{"compound": "GaCuGe2O6", "space_group": "R3, No. 146", "system": "neutral Ge vacancy (V_Ge) (site 1 of 2), 40-atom cell, from the pure elements", "method": "PBE+D3", "remark": "doubtful: it includes the strain energy of another functional's geometry", "formation energy [eV]": 1.46}